Relaxed structures from a DFT study of CH3 adsorbed on Ir(111) precovered with 3.1 acac per nm²

They can include metastable forms and reference structures, such as a clean host or a free molecule. Learned potentials proposed many of the starting structures, and made any amorphous part.

A slab (C26H38Ir150O10), relaxed in rev-vdW-DF2 with the first 100 atoms held:
224
Lattice="13.643 0 0 -6.8215 11.8152 0 0 0 30" pbc="T T F"
Ir 1.364 0.788 6
Ir 4.093 0.788 6
Ir 6.821 0.788 6
Ir 9.55 0.788 6
Ir 12.279 0.788 6
Ir 0 3.151 6
Ir 2.729 3.151 6
Ir 5.457 3.151 6
Ir 8.186 3.151 6
Ir 10.914 3.151 6
Ir -1.364 5.514 6
Ir 1.364 5.514 6
Ir 4.093 5.514 6
Ir 6.822 5.514 6
Ir 9.55 5.514 6
Ir -2.729 7.877 6
Ir 0 7.877 6
Ir 2.729 7.877 6
Ir 5.457 7.877 6
Ir 8.186 7.877 6
Ir -4.093 10.24 6
Ir -1.364 10.24 6
Ir 1.364 10.24 6
Ir 4.093 10.24 6
Ir 6.822 10.24 6
Ir 0 0 8.228
Ir 2.729 0 8.228
Ir 5.457 0 8.228
Ir 8.186 0 8.228
Ir 10.914 0 8.228
Ir -1.364 2.363 8.228
Ir 1.364 2.363 8.228
Ir 4.093 2.363 8.228
Ir 6.822 2.363 8.228
Ir 9.55 2.363 8.228
Ir -2.729 4.726 8.228
Ir 0 4.726 8.228
Ir 2.729 4.726 8.228
Ir 5.457 4.726 8.228
Ir 8.186 4.726 8.228
Ir -4.093 7.089 8.228
Ir -1.364 7.089 8.228
Ir 1.364 7.089 8.228
Ir 4.093 7.089 8.228
Ir 6.821 7.089 8.228
Ir -5.457 9.452 8.228
Ir -2.729 9.452 8.228
Ir 0 9.452 8.228
Ir 2.729 9.452 8.228
Ir 5.457 9.452 8.228
Ir 0 1.575 10.456
Ir 2.729 1.575 10.456
Ir 5.457 1.575 10.456
Ir 8.186 1.575 10.456
Ir 10.914 1.575 10.456
Ir -1.364 3.938 10.456
Ir 1.364 3.938 10.456
Ir 4.093 3.938 10.456
Ir 6.822 3.938 10.456
Ir 9.55 3.938 10.456
Ir -2.729 6.301 10.456
Ir 0 6.301 10.456
Ir 2.729 6.301 10.456
Ir 5.457 6.301 10.456
Ir 8.186 6.301 10.456
Ir -4.093 8.665 10.456
Ir -1.364 8.665 10.456
Ir 1.364 8.665 10.456
Ir 4.093 8.665 10.456
Ir 6.821 8.665 10.456
Ir -5.457 11.027 10.456
Ir -2.729 11.027 10.456
Ir 0 11.027 10.456
Ir 2.729 11.027 10.456
Ir 5.457 11.027 10.456
Ir 1.364 0.788 12.684
Ir 4.093 0.788 12.684
Ir 6.821 0.788 12.684
Ir 9.55 0.788 12.684
Ir 12.279 0.788 12.684
Ir 0 3.151 12.684
Ir 2.729 3.151 12.684
Ir 5.457 3.151 12.684
Ir 8.186 3.151 12.684
Ir 10.914 3.151 12.684
Ir -1.364 5.514 12.684
Ir 1.364 5.514 12.684
Ir 4.093 5.514 12.684
Ir 6.822 5.514 12.684
Ir 9.55 5.514 12.684
Ir -2.729 7.877 12.684
Ir 0 7.877 12.684
Ir 2.729 7.877 12.684
Ir 5.457 7.877 12.684
Ir 8.186 7.877 12.684
Ir -4.093 10.24 12.684
Ir -1.364 10.24 12.684
Ir 1.364 10.24 12.684
Ir 4.093 10.24 12.684
Ir 6.822 10.24 12.684
Ir -0.001 0.009 14.911
Ir 2.717 0.011 14.919
Ir 5.457 0.005 14.9
Ir 8.187 0 14.896
Ir 10.898 0 14.912
Ir 1.36 2.36 14.911
Ir 4.093 2.357 14.899
Ir 6.813 2.384 14.939
Ir 9.563 2.367 14.926
Ir 12.275 2.357 14.945
Ir -2.723 4.723 14.928
Ir -0.013 4.72 14.89
Ir 5.461 4.727 14.889
Ir 8.183 4.729 14.94
Ir 2.728 4.756 14.914
Ir -4.091 7.085 14.905
Ir -1.369 7.12 14.92
Ir 1.36 7.094 14.893
Ir 4.085 7.113 14.929
Ir 6.816 7.09 14.889
Ir 5.45 9.45 14.905
Ir -2.728 9.458 14.894
Ir -0.005 9.472 14.928
Ir 2.725 9.457 14.905
Ir 8.168 9.466 14.918
Ir 8.21 1.564 17.049
Ir 4.091 3.916 17.041
Ir 0.005 6.3 17.043
Ir -4.09 8.675 17.031
Ir 5.476 11.023 17.045
Ir 2.766 1.598 17.086
Ir -1.344 3.948 17.114
Ir 9.548 3.922 17.106
Ir 1.37 3.969 17.063
Ir 2.713 6.286 17.14
Ir 5.438 6.283 17.071
Ir 8.221 6.331 17.057
Ir 1.358 8.635 17.089
Ir -1.373 8.681 17.137
Ir 4.153 8.7 17.1
Ir -5.459 11.009 17.139
Ir -2.739 11.025 17.084
Ir 0.063 11.052 17.077
Ir 5.476 1.533 17.228
Ir 10.907 1.546 17.179
Ir 0.019 1.579 17.157
Ir 6.792 3.924 17.154
Ir -2.724 6.32 17.168
Ir 6.833 8.617 17.217
Ir 2.742 10.976 17.236
O 8.125 6.789 19.036
C 5.74 6.545 19.122
C 6.951 7.511 19.143
C 1.681 8.831 19.132
O 4.033 9.187 19.092
C -2.424 11.29 19.139
O -0.045 11.486 19.056
C 5.628 0.426 19.152
O 2.709 1.935 19.183
O 9.385 4.124 19.196
C 2.832 9.88 19.182
C 0.322 1.615 19.27
C 10.798 1.627 19.277
O -1.215 4.294 19.261
O 6.588 4.271 19.272
C -2.844 6.076 19.293
O 2.596 6.577 19.264
O -1.588 9.013 19.276
O -5.612 11.181 19.288
H 9.76 1.524 19.616
C 1.577 2.363 19.586
H 11.197 2.585 19.622
C -1.516 5.495 19.579
H 4.888 7.05 19.597
H 0.796 9.245 19.641
H -3.271 11.795 19.619
H 11.4 0.804 19.673
H -0.511 2.114 19.773
C 9.78 5.129 19.821
C 6 5.253 19.789
H -2.945 7.055 19.777
C 2.161 7.609 19.833
C -2.178 9.998 19.797
C 0.543 0.267 19.852
H 6.585 2.027 20.225
C 5.702 1.383 20.328
H -0.658 7.309 20.334
C 6.978 8.445 20.334
H 7.847 9.109 20.263
H 1.904 11.448 20.342
H 4.801 2.009 20.379
H 2.217 4.253 20.352
H 0.419 5.856 20.399
H 6.059 9.047 20.361
C 2.754 10.758 20.418
C -0.602 6.227 20.511
H 3.679 11.323 20.554
C 1.611 3.394 20.677
H 0.604 3.724 20.952
H 4.408 5.079 21.174
C 5.511 5.082 21.202
H -3.783 9.816 21.168
C -2.679 9.818 21.203
H 5.871 11.347 21.182
C -6.772 11.81 21.247
H 5.797 0.802 21.268
C 9.391 5.237 21.268
C 2.239 7.593 21.338
H 7.05 7.857 21.272
H 2.61 10.136 21.317
H 8.515 4.609 21.471
H 9.191 6.283 21.535
H 2.107 2.947 21.561
H 5.864 4.138 21.636
H -0.937 6.037 21.551
H 3.182 8.089 21.626
H -2.33 8.873 21.639
H 2.265 6.562 21.715
H -0.049 0.921 21.829
H 5.812 5.938 21.826
H 1.412 8.148 21.798
H -2.379 10.669 21.833
H -6.113 11.097 21.76
H 10.231 4.879 21.89

A slab (C26H38Ir150O10), relaxed in rev-vdW-DF2 with the first 100 atoms held:
224
Lattice="13.643 0 0 -6.8215 11.8152 0 0 0 30" pbc="T T F"
Ir 1.364 0.788 6
Ir 4.093 0.788 6
Ir 6.821 0.788 6
Ir 9.55 0.788 6
Ir 12.279 0.788 6
Ir 0 3.151 6
Ir 2.729 3.151 6
Ir 5.457 3.151 6
Ir 8.186 3.151 6
Ir 10.914 3.151 6
Ir -1.364 5.514 6
Ir 1.364 5.514 6
Ir 4.093 5.514 6
Ir 6.822 5.514 6
Ir 9.55 5.514 6
Ir -2.729 7.877 6
Ir 0 7.877 6
Ir 2.729 7.877 6
Ir 5.457 7.877 6
Ir 8.186 7.877 6
Ir -4.093 10.24 6
Ir -1.364 10.24 6
Ir 1.364 10.24 6
Ir 4.093 10.24 6
Ir 6.822 10.24 6
Ir 0 0 8.228
Ir 2.729 0 8.228
Ir 5.457 0 8.228
Ir 8.186 0 8.228
Ir 10.914 0 8.228
Ir -1.364 2.363 8.228
Ir 1.364 2.363 8.228
Ir 4.093 2.363 8.228
Ir 6.822 2.363 8.228
Ir 9.55 2.363 8.228
Ir -2.729 4.726 8.228
Ir 0 4.726 8.228
Ir 2.729 4.726 8.228
Ir 5.457 4.726 8.228
Ir 8.186 4.726 8.228
Ir -4.093 7.089 8.228
Ir -1.364 7.089 8.228
Ir 1.364 7.089 8.228
Ir 4.093 7.089 8.228
Ir 6.821 7.089 8.228
Ir -5.457 9.452 8.228
Ir -2.729 9.452 8.228
Ir 0 9.452 8.228
Ir 2.729 9.452 8.228
Ir 5.457 9.452 8.228
Ir 0 1.575 10.456
Ir 2.729 1.575 10.456
Ir 5.457 1.575 10.456
Ir 8.186 1.575 10.456
Ir 10.914 1.575 10.456
Ir -1.364 3.938 10.456
Ir 1.364 3.938 10.456
Ir 4.093 3.938 10.456
Ir 6.822 3.938 10.456
Ir 9.55 3.938 10.456
Ir -2.729 6.301 10.456
Ir 0 6.301 10.456
Ir 2.729 6.301 10.456
Ir 5.457 6.301 10.456
Ir 8.186 6.301 10.456
Ir -4.093 8.665 10.456
Ir -1.364 8.665 10.456
Ir 1.364 8.665 10.456
Ir 4.093 8.665 10.456
Ir 6.821 8.665 10.456
Ir -5.457 11.027 10.456
Ir -2.729 11.027 10.456
Ir 0 11.027 10.456
Ir 2.729 11.027 10.456
Ir 5.457 11.027 10.456
Ir 1.364 0.788 12.684
Ir 4.093 0.788 12.684
Ir 6.821 0.788 12.684
Ir 9.55 0.788 12.684
Ir 12.279 0.788 12.684
Ir 0 3.151 12.684
Ir 2.729 3.151 12.684
Ir 5.457 3.151 12.684
Ir 8.186 3.151 12.684
Ir 10.914 3.151 12.684
Ir -1.364 5.514 12.684
Ir 1.364 5.514 12.684
Ir 4.093 5.514 12.684
Ir 6.822 5.514 12.684
Ir 9.55 5.514 12.684
Ir -2.729 7.877 12.684
Ir 0 7.877 12.684
Ir 2.729 7.877 12.684
Ir 5.457 7.877 12.684
Ir 8.186 7.877 12.684
Ir -4.093 10.24 12.684
Ir -1.364 10.24 12.684
Ir 1.364 10.24 12.684
Ir 4.093 10.24 12.684
Ir 6.822 10.24 12.684
Ir 0.003 0.005 14.904
Ir 2.715 0.009 14.927
Ir 5.449 0.004 14.898
Ir 8.171 0.007 14.874
Ir 10.922 0.016 14.883
Ir 1.357 2.357 14.91
Ir 4.085 2.354 14.91
Ir 6.803 2.386 14.928
Ir 9.564 2.376 14.918
Ir -2.721 4.721 14.94
Ir -0.014 4.741 14.91
Ir 2.727 4.745 14.884
Ir 5.455 4.725 14.891
Ir 8.18 4.729 14.938
Ir -4.089 7.083 14.9
Ir 1.37 7.103 14.892
Ir 4.084 7.107 14.912
Ir 6.812 7.087 14.896
Ir -2.725 9.449 14.899
Ir 2.736 9.449 14.889
Ir 5.456 9.44 14.922
Ir -0.006 9.464 14.941
Ir 8.168 9.457 14.919
Ir -1.364 2.365 14.952
Ir -1.359 7.106 14.963
Ir 8.19 1.576 17.032
Ir 1.383 3.95 17.028
Ir 8.223 6.324 17.047
Ir -4.091 8.662 17.033
Ir 2.747 11.053 17.018
Ir 2.747 1.587 17.111
Ir -1.345 3.94 17.149
Ir 4.072 3.928 17.052
Ir 6.78 3.921 17.14
Ir 9.548 3.915 17.104
Ir 0.028 6.288 17.081
Ir 5.423 6.283 17.089
Ir -1.376 8.686 17.143
Ir 1.393 8.691 17.095
Ir 4.115 8.684 17.123
Ir -5.463 10.991 17.136
Ir -2.736 11.02 17.091
Ir 5.456 11.011 17.052
Ir 0.064 11.057 17.08
Ir 5.468 1.53 17.24
Ir 10.899 1.53 17.196
Ir 0.01 1.564 17.161
Ir -2.731 6.3 17.184
Ir 2.726 6.299 17.191
Ir 6.824 8.61 17.246
O 0.591 6.16 19.026
O 8.171 6.772 19.023
C 5.786 6.502 19.134
C 1.838 6.752 19.119
C -2.403 11.26 19.144
O -0.023 11.495 19.065
C 5.636 0.416 19.162
O 2.625 1.892 19.231
O 9.357 4.108 19.18
O 6.615 4.227 19.249
C 6.989 7.48 19.157
C 1.61 8.276 19.171
C 10.612 1.427 19.294
C 0.235 1.506 19.279
O -1.213 4.228 19.315
C -2.82 6.027 19.305
O -1.567 8.976 19.273
O 3.89 9 19.27
O -5.658 11.096 19.292
H 9.54 1.412 19.545
H 4.952 7.007 19.63
H -3.258 11.746 19.636
H 11.074 0.509 19.679
H 0.659 8.497 19.677
C 2.689 9.092 19.687
C 0.384 0.124 19.811
H -0.601 2.005 19.779
C 1.504 2.12 19.759
H 11.067 2.313 19.761
C 9.728 5.121 19.813
C 6.076 5.216 19.803
H -2.896 6.994 19.821
C -2.133 9.968 19.805
C -1.653 5.268 19.859
H 2.881 5.148 20.122
H 6.574 2.024 20.237
C 5.695 1.374 20.338
C 2.568 6.181 20.323
H 7.856 9.086 20.291
H 4.79 1.993 20.384
C 7.031 8.37 20.378
H 1.613 10.76 20.434
H 6.084 8.914 20.478
H 3.446 6.781 20.582
H 1.052 3.929 20.72
C 2.394 10.063 20.789
H 5.626 10.974 20.859
C 1.475 2.952 21.002
H -0.715 6.73 21.059
H 3.289 10.626 21.079
C 6.519 11.575 21.099
C 9.258 5.221 21.238
C -1.118 5.715 21.19
H 1.887 6.191 21.195
H -3.692 9.801 21.234
C -2.587 9.8 21.229
H 5.79 0.797 21.28
H 8.256 4.792 21.318
C 5.726 5.049 21.26
H 7.184 7.754 21.286
H 2.488 3.098 21.398
H 4.632 4.977 21.353
H -0.327 5.053 21.555
H 9.262 6.26 21.592
H 13.009 0.648 21.652
H 6.17 4.131 21.667
H -2.222 8.857 21.657
H 1.979 9.531 21.662
H 7.174 10.953 21.724
H 0.818 2.515 21.769
H 6.036 5.927 21.846
H -2.262 10.654 21.843
H 9.921 4.619 21.883
H -1.923 5.775 21.937

A slab (C26H38Ir150O10), relaxed in rev-vdW-DF2 with the first 100 atoms held:
224
Lattice="13.643 0 0 -6.8215 11.8152 0 0 0 30" pbc="T T F"
Ir 1.364 0.788 6
Ir 4.093 0.788 6
Ir 6.821 0.788 6
Ir 9.55 0.788 6
Ir 12.279 0.788 6
Ir 0 3.151 6
Ir 2.729 3.151 6
Ir 5.457 3.151 6
Ir 8.186 3.151 6
Ir 10.914 3.151 6
Ir -1.364 5.514 6
Ir 1.364 5.514 6
Ir 4.093 5.514 6
Ir 6.822 5.514 6
Ir 9.55 5.514 6
Ir -2.729 7.877 6
Ir 0 7.877 6
Ir 2.729 7.877 6
Ir 5.457 7.877 6
Ir 8.186 7.877 6
Ir -4.093 10.24 6
Ir -1.364 10.24 6
Ir 1.364 10.24 6
Ir 4.093 10.24 6
Ir 6.822 10.24 6
Ir 0 0 8.228
Ir 2.729 0 8.228
Ir 5.457 0 8.228
Ir 8.186 0 8.228
Ir 10.914 0 8.228
Ir -1.364 2.363 8.228
Ir 1.364 2.363 8.228
Ir 4.093 2.363 8.228
Ir 6.822 2.363 8.228
Ir 9.55 2.363 8.228
Ir -2.729 4.726 8.228
Ir 0 4.726 8.228
Ir 2.729 4.726 8.228
Ir 5.457 4.726 8.228
Ir 8.186 4.726 8.228
Ir -4.093 7.089 8.228
Ir -1.364 7.089 8.228
Ir 1.364 7.089 8.228
Ir 4.093 7.089 8.228
Ir 6.821 7.089 8.228
Ir -5.457 9.452 8.228
Ir -2.729 9.452 8.228
Ir 0 9.452 8.228
Ir 2.729 9.452 8.228
Ir 5.457 9.452 8.228
Ir 0 1.575 10.456
Ir 2.729 1.575 10.456
Ir 5.457 1.575 10.456
Ir 8.186 1.575 10.456
Ir 10.914 1.575 10.456
Ir -1.364 3.938 10.456
Ir 1.364 3.938 10.456
Ir 4.093 3.938 10.456
Ir 6.822 3.938 10.456
Ir 9.55 3.938 10.456
Ir -2.729 6.301 10.456
Ir 0 6.301 10.456
Ir 2.729 6.301 10.456
Ir 5.457 6.301 10.456
Ir 8.186 6.301 10.456
Ir -4.093 8.665 10.456
Ir -1.364 8.665 10.456
Ir 1.364 8.665 10.456
Ir 4.093 8.665 10.456
Ir 6.821 8.665 10.456
Ir -5.457 11.027 10.456
Ir -2.729 11.027 10.456
Ir 0 11.027 10.456
Ir 2.729 11.027 10.456
Ir 5.457 11.027 10.456
Ir 1.364 0.788 12.684
Ir 4.093 0.788 12.684
Ir 6.821 0.788 12.684
Ir 9.55 0.788 12.684
Ir 12.279 0.788 12.684
Ir 0 3.151 12.684
Ir 2.729 3.151 12.684
Ir 5.457 3.151 12.684
Ir 8.186 3.151 12.684
Ir 10.914 3.151 12.684
Ir -1.364 5.514 12.684
Ir 1.364 5.514 12.684
Ir 4.093 5.514 12.684
Ir 6.822 5.514 12.684
Ir 9.55 5.514 12.684
Ir -2.729 7.877 12.684
Ir 0 7.877 12.684
Ir 2.729 7.877 12.684
Ir 5.457 7.877 12.684
Ir 8.186 7.877 12.684
Ir -4.093 10.24 12.684
Ir -1.364 10.24 12.684
Ir 1.364 10.24 12.684
Ir 4.093 10.24 12.684
Ir 6.822 10.24 12.684
Ir 8.177 0.007 14.938
Ir 10.918 0.005 14.912
Ir -1.343 2.371 14.918
Ir 1.357 2.373 14.91
Ir 4.102 2.371 14.904
Ir 6.828 2.368 14.93
Ir 9.552 2.365 14.902
Ir -0.002 4.741 14.921
Ir 2.72 4.737 14.929
Ir 5.455 4.723 14.904
Ir 8.197 4.713 14.922
Ir 10.907 4.729 14.907
Ir -4.079 7.074 14.887
Ir 4.077 7.085 14.891
Ir 6.826 7.096 14.884
Ir -2.724 9.448 14.9
Ir -0.017 9.448 14.901
Ir 5.462 9.45 14.877
Ir 8.184 9.441 14.887
Ir 2.703 9.475 14.934
Ir -4.083 11.81 14.908
Ir -1.369 11.813 14.93
Ir 6.816 11.805 14.909
Ir -1.367 7.078 14.961
Ir 1.349 7.105 14.956
Ir 2.723 1.579 17.032
Ir 5.469 6.365 17.043
Ir -4.109 8.632 17.036
Ir 4.108 8.636 17.035
Ir 0.013 1.552 17.138
Ir 5.46 1.573 17.102
Ir 8.139 1.586 17.09
Ir 10.946 1.598 17.074
Ir -1.383 3.947 17.059
Ir 1.37 3.912 17.114
Ir 4.109 3.946 17.14
Ir 6.827 3.981 17.103
Ir 2.753 6.308 17.12
Ir 8.167 6.325 17.054
Ir -1.414 8.665 17.139
Ir 1.387 8.705 17.108
Ir -5.442 11.023 17.095
Ir -2.749 11.048 17.112
Ir 5.441 10.989 17.054
Ir 2.751 11.064 17.106
Ir -2.779 6.277 17.2
Ir -0.001 6.281 17.192
Ir 6.851 8.684 17.214
Ir -0.003 10.983 17.178
Ir 9.562 3.877 17.273
O 5.479 10.441 19.031
C 10.662 1.759 19.13
O 8.283 1.952 19.06
O 1.172 9.156 19.074
C 6.661 9.721 19.115
C 0.116 10.056 19.134
C -5.821 10.749 19.133
O 5.198 1.628 19.226
C 9.428 2.709 19.198
O 1.17 3.896 19.23
O 6.649 4.312 19.221
O 2.652 6.584 19.239
C -1.184 9.182 19.181
O -2.846 10.889 19.22
O 2.994 11.303 19.183
O 0.131 1.209 19.284
C 4.279 3.862 19.276
C 0.276 6.139 19.328
C -3.043 6.336 19.296
H 11.521 2.23 19.628
H 9.544 6.226 19.579
C 4.333 2.433 19.668
C 5.528 4.506 19.747
H -2.476 5.509 19.736
H -2.674 7.292 19.678
H -4.956 10.319 19.655
C 0.559 0.17 19.838
C 10.352 0.456 19.767
H 3.413 4.339 19.75
C 0.367 4.716 19.762
C 1.559 6.72 19.842
H -0.949 8.303 19.793
C -2.277 9.918 19.79
H -0.562 6.593 19.866
H 5.761 8.043 20.098
H 1.054 11.739 20.143
C 6.622 8.708 20.247
H 7.541 8.102 20.262
C 0.247 11.023 20.302
H 8.612 4.335 20.382
H -0.673 11.61 20.425
H 2.394 2.332 20.542
C 9.355 3.535 20.472
H 10.33 3.966 20.728
H 3.432 0.875 20.818
C 3.411 1.968 20.756
H 4.705 6.137 20.836
H -0.675 3.221 20.887
C -0.319 4.252 21.019
C 5.454 5.343 20.99
C 10.554 0.286 21.246
H 6.429 5.784 21.225
C 1.626 7.272 21.239
H -3.442 8.761 21.156
H 6.508 9.213 21.227
C -2.723 9.598 21.191
H 0.447 10.448 21.228
C 0.564 0.162 21.344
H 9.038 2.869 21.297
H -1.144 4.912 21.312
H 2.391 8.059 21.282
H 3.93 11.046 21.478
H 11.357 0.932 21.623
H 0.658 7.678 21.559
H -3.22 10.464 21.649
H 3.724 2.405 21.723
H 6.559 11.335 21.688
H -5.328 11.536 21.729
H 9.617 0.582 21.752
H 0.427 1.172 21.75
H 0.421 4.243 21.841
H 5.106 4.729 21.838
H -1.875 9.279 21.814
H 1.91 6.463 21.938

A slab (C26H38Ir150O10), relaxed in rev-vdW-DF2 with the first 100 atoms held:
224
Lattice="13.643 0 0 -6.8215 11.8152 0 0 0 30" pbc="T T F"
Ir 1.364 0.788 6
Ir 4.093 0.788 6
Ir 6.821 0.788 6
Ir 9.55 0.788 6
Ir 12.279 0.788 6
Ir 0 3.151 6
Ir 2.729 3.151 6
Ir 5.457 3.151 6
Ir 8.186 3.151 6
Ir 10.914 3.151 6
Ir -1.364 5.514 6
Ir 1.364 5.514 6
Ir 4.093 5.514 6
Ir 6.822 5.514 6
Ir 9.55 5.514 6
Ir -2.729 7.877 6
Ir 0 7.877 6
Ir 2.729 7.877 6
Ir 5.457 7.877 6
Ir 8.186 7.877 6
Ir -4.093 10.24 6
Ir -1.364 10.24 6
Ir 1.364 10.24 6
Ir 4.093 10.24 6
Ir 6.822 10.24 6
Ir 0 0 8.228
Ir 2.729 0 8.228
Ir 5.457 0 8.228
Ir 8.186 0 8.228
Ir 10.914 0 8.228
Ir -1.364 2.363 8.228
Ir 1.364 2.363 8.228
Ir 4.093 2.363 8.228
Ir 6.822 2.363 8.228
Ir 9.55 2.363 8.228
Ir -2.729 4.726 8.228
Ir 0 4.726 8.228
Ir 2.729 4.726 8.228
Ir 5.457 4.726 8.228
Ir 8.186 4.726 8.228
Ir -4.093 7.089 8.228
Ir -1.364 7.089 8.228
Ir 1.364 7.089 8.228
Ir 4.093 7.089 8.228
Ir 6.821 7.089 8.228
Ir -5.457 9.452 8.228
Ir -2.729 9.452 8.228
Ir 0 9.452 8.228
Ir 2.729 9.452 8.228
Ir 5.457 9.452 8.228
Ir 0 1.575 10.456
Ir 2.729 1.575 10.456
Ir 5.457 1.575 10.456
Ir 8.186 1.575 10.456
Ir 10.914 1.575 10.456
Ir -1.364 3.938 10.456
Ir 1.364 3.938 10.456
Ir 4.093 3.938 10.456
Ir 6.822 3.938 10.456
Ir 9.55 3.938 10.456
Ir -2.729 6.301 10.456
Ir 0 6.301 10.456
Ir 2.729 6.301 10.456
Ir 5.457 6.301 10.456
Ir 8.186 6.301 10.456
Ir -4.093 8.665 10.456
Ir -1.364 8.665 10.456
Ir 1.364 8.665 10.456
Ir 4.093 8.665 10.456
Ir 6.821 8.665 10.456
Ir -5.457 11.027 10.456
Ir -2.729 11.027 10.456
Ir 0 11.027 10.456
Ir 2.729 11.027 10.456
Ir 5.457 11.027 10.456
Ir 1.364 0.788 12.684
Ir 4.093 0.788 12.684
Ir 6.821 0.788 12.684
Ir 9.55 0.788 12.684
Ir 12.279 0.788 12.684
Ir 0 3.151 12.684
Ir 2.729 3.151 12.684
Ir 5.457 3.151 12.684
Ir 8.186 3.151 12.684
Ir 10.914 3.151 12.684
Ir -1.364 5.514 12.684
Ir 1.364 5.514 12.684
Ir 4.093 5.514 12.684
Ir 6.822 5.514 12.684
Ir 9.55 5.514 12.684
Ir -2.729 7.877 12.684
Ir 0 7.877 12.684
Ir 2.729 7.877 12.684
Ir 5.457 7.877 12.684
Ir 8.186 7.877 12.684
Ir -4.093 10.24 12.684
Ir -1.364 10.24 12.684
Ir 1.364 10.24 12.684
Ir 4.093 10.24 12.684
Ir 6.822 10.24 12.684
Ir -0.003 0.008 14.884
Ir 2.722 0.014 14.935
Ir 8.173 0.001 14.882
Ir 10.907 0.008 14.879
Ir 1.357 2.364 14.899
Ir 4.08 2.361 14.883
Ir 6.832 2.392 14.905
Ir 9.567 2.386 14.909
Ir 12.261 2.376 14.919
Ir -2.727 4.728 14.903
Ir 2.707 4.731 14.923
Ir 5.462 4.741 14.912
Ir 8.191 4.733 14.938
Ir -1.36 7.104 14.924
Ir 4.075 7.086 14.941
Ir 6.815 7.084 14.904
Ir 9.534 7.091 14.895
Ir -0.002 9.448 14.937
Ir 2.714 9.431 14.896
Ir 5.436 9.438 14.887
Ir -5.458 9.483 14.911
Ir -2.718 9.465 14.901
Ir -1.363 11.809 14.903
Ir -0.009 4.714 14.958
Ir 1.343 7.068 14.956
Ir 8.196 1.587 17.05
Ir 4.111 3.924 17.039
Ir -4.114 8.67 17.037
Ir 2.716 11.032 17.019
Ir 5.447 10.99 17.019
Ir -0.017 1.546 17.076
Ir 2.808 1.585 17.085
Ir 5.491 1.605 17.05
Ir -1.366 3.871 17.108
Ir 6.849 3.923 17.142
Ir -2.743 6.341 17.073
Ir -0.023 6.27 17.136
Ir 2.728 6.265 17.134
Ir 5.466 6.299 17.148
Ir 8.203 6.317 17.099
Ir -1.359 8.683 17.121
Ir 4.115 8.679 17.126
Ir 6.825 8.694 17.066
Ir -5.474 11.014 17.148
Ir -2.717 11.027 17.128
Ir 0.046 11.051 17.102
Ir 10.892 1.497 17.151
Ir 1.391 3.852 17.229
Ir 9.605 3.959 17.224
Ir 1.382 8.653 17.168
C 0.319 1.767 19.125
O 2.704 2.009 19.079
O -1.809 3.853 19.093
C 10.585 4.466 19.148
C -2.769 5.989 19.113
C 10.819 1.044 19.22
C 1.532 2.735 19.153
O 8.019 6.665 19.232
O 6.594 4.012 19.281
C 5.653 6.243 19.278
O -0.361 6.295 19.264
O 2.593 6.358 19.252
C 1.573 8.552 19.285
O -1.678 8.812 19.29
O 3.913 9.14 19.261
C -2.483 11.086 19.289
O -0.079 11.24 19.262
O -5.689 11.302 19.278
H 11.394 0.131 19.447
C 6.848 7.093 19.521
H 9.782 0.896 19.552
H -0.526 2.277 19.603
H -3.579 6.539 19.607
C -1.202 11.764 19.558
H 11.258 1.906 19.735
C 2.749 9.38 19.702
C -2.507 9.68 19.698
H -3.32 11.656 19.706
C 0.6 0.494 19.813
C 5.904 4.896 19.839
C -1.488 6.239 19.814
H 4.775 6.695 19.754
H 0.667 8.937 19.775
C 1.963 7.239 19.879
H 7.473 9.054 20.127
H 9.349 2.986 20.175
H 2.367 4.378 20.247
H 4.705 1.755 20.282
H 6.511 1.751 20.303
C 1.531 3.676 20.337
C 9.729 4.004 20.32
H 0.589 4.24 20.369
H 8.872 4.68 20.433
C 6.737 8.294 20.417
H 5.731 8.727 20.388
C 5.606 1.15 20.457
H -3.832 8.262 20.647
H 1.787 11.062 20.584
C -3.46 9.284 20.793
H -4.3 9.986 20.846
C 2.581 10.341 20.839
H 4.301 4.318 21.108
H 3.518 10.864 21.06
H 10.332 4.02 21.25
C 5.364 4.598 21.21
C 0.276 0.384 21.278
H 1.643 3.101 21.279
C -1.51 6.339 21.319
C 1.856 7.046 21.37
H 5.582 0.792 21.506
H 12.907 0.771 21.468
H 6.959 7.966 21.454
H 1.609 6.005 21.607
H -1.066 7.295 21.63
H 7.181 11.163 21.63
H 5.902 3.759 21.667
H -0.905 5.524 21.745
H -2.531 6.272 21.71
H 2.239 9.796 21.736
H 0.975 1.021 21.848
H 2.842 7.265 21.818
H 1.119 7.72 21.818
H -2.916 9.323 21.755
H 5.411 5.487 21.856
